- cubic Li$_2$BeSi [F-43m, no. 216]: PBEsol elastic constant C44 79.43 GPa, Poisson's ratio (Hill average) 0.126, longitudinal speed of sound in a polycrystal 9.201 km/s, transverse speed of sound in a polycrystal 6.021 km/s, elastic Debye temperature 868.6 K